OH-terminated α-cristobalite SiO$_{2}$(101) bearing 4.9 single Si–OH groups per square nanometer, O atom (in Cl3H2HfO3Zr; bonded to Hf and Zr) of the adsorbed product of the step Zr-O-H* + HfCl4 → Zr-O-HfCl3* + HCl (earlier: ZrCl4 binds at O-H and loses Cl as HCl, then H2O replaces the grafted group's Cl with OH, releasing HCl (three times)), coverage 0.61 per nm²; HSE06 ΔSCF on r2SCAN+rVV10 geometries (remark: its lab check passed, but had no case like this; the product may have lower forms); O 1s XPS binding energy referred to the vacuum level of the surface before adsorption and calibrated to a single measured peak 536.42 eV; ΔE$_{B}$(O 1s) relative to the substrate line -1.53 eV
hydroxylated α-Al2O3(0001), with 15.3 bridging OH per nm², surface O atom (bonded to 2 Al, and to Zr of the adsorbate; level with the adsorbate-free surface's top heavy atom; one of 2 alike) beside the adsorbed product of the step O-H* + O-ZrCl3* → (O)2ZrCl2* + HCl (earlier: ZrCl4 binds at O-H and loses Cl as HCl), coverage 0.73 per nm²; r2SCAN ΔSCF on r2SCAN+rVV10 geometries (remark: its lab check passed, but had no case like this; the product may have lower forms); O 1s XPS binding energy referred to the vacuum level of the surface before adsorption and calibrated to a single measured peak 534.16 eV; ΔE$_{B}$(O 1s) relative to the substrate line -0.08 eV; initial-state term of ΔE$_{B}$(O 1s) relative to the substrate line 0.13 eV; ΔBE_final(O 1s) vs. substrate peak -0.21 eV
OH-terminated m-HfO$_{2}$(-111) (terminal OH: 2.3 nm⁻², bridging OH: 2.3 nm⁻²), surface O atom (bonded to 3 Hf, and to Zr of the adsorbate; 1.1 Å below the adsorbate-free surface's top heavy atom) beside intact adsorbed Zr(NMe2)4, coverage 0.76 per nm²; r2SCAN ΔSCF on r2SCAN+rVV10 geometries (remark: its lab check passed, but had no case like this; at best metastable, as a reacted form is lower); O 1s XPS binding energy referred to the vacuum level of the surface before adsorption and calibrated to a single measured peak 535.14 eV; ΔE$_{B}$(O 1s) relative to the substrate line -0.07 eV; initial-state term of ΔE$_{B}$(O 1s) relative to the substrate line 0.01 eV; ΔBE_final(O 1s) vs. substrate peak -0.08 eV
OH- and H-passivated Ge(100)-2×1 (one of each per dimer, OH lining one side of the row and H the other), surface O atom (bonded to H and Ge, and to Hf of the adsorbate; 0.1 Å above the adsorbate-free surface's top heavy atom) beside the adsorbed product of the step O-H* + HfCl4 → O-HfCl3* + HCl, coverage 0.78 per nm²; HSE06 ΔSCF on r2SCAN+rVV10 geometries (remark: its lab check passed, but had no case like this; the product may have lower forms); O 1s XPS binding energy referred to the vacuum level of the surface before adsorption and calibrated to a single measured peak 537.04 eV
hydroxylated wurtzite ZnO(0001), with 5.6 bridging OH per nm², surface O atom (bonded to Zn, and to Zr of the adsorbate; 0.5 Å above the adsorbate-free surface's top heavy atom) beside the adsorbed product of the step O-H* + ZrCl4 → O-ZrCl3* + HCl, coverage 0.92 per nm²; PBEsol ΔSCF on r2SCAN+rVV10 geometries (remark: its lab check passed, but had no case like this; the slab has an unscreened polarization field; the slab's own field lowers the top's lines by roughly 0.2 eV against the substrate's; the product may have lower forms); O 1s XPS binding energy referred to the vacuum level of the surface before adsorption and calibrated to a single measured peak 533.00 eV; ΔE$_{B}$(O 1s) relative to the substrate line -0.52 eV
bare amorphous InGaZnO4, surface O atom (bonded to Ga and 2 Zn; 2.6 Å below the adsorbate-free surface's top heavy atom) beside intact adsorbed Ru(EtCp)2, coverage 0.86 per nm²; PBEsol ΔSCF on r2SCAN+rVV10 geometries (remark: its lab check passed, but had no case like this; one small patch, and a learned potential made the glass; a bond of the surface opens); O 1s XPS binding energy referred to the vacuum level of the surface before adsorption and calibrated to a single measured peak 535.75 eV; ΔE$_{B}$(O 1s) relative to the substrate line -0.33 eV
clean (110)-oriented InP surface, O atom (bonded to H and C; donating an H bond to O) of intact adsorbed acetylacetone (enol), coverage 0.68 per nm²; PBEsol ΔSCF on r2SCAN+rVV10 geometries (remark: its lab check passed, but had no case like this; less sure, as electrons probably drifted into a level that the hole pulls down); O 1s XPS binding energy referred to the vacuum level of the surface before adsorption and calibrated to a single measured peak 538.44 eV
clean (10-10)-oriented AlN surface, O atom (bonded to H and C, and to Al of the surface) of intact adsorbed acetylacetone (enol), coverage 1.08 per nm²; PBEsol ΔSCF on r2SCAN+rVV10 geometries (remark: its lab check passed, but had no case like this; at best metastable, as a reacted form is lower); O 1s XPS binding energy referred to the vacuum level of the surface before adsorption and calibrated to a single measured peak 538.89 eV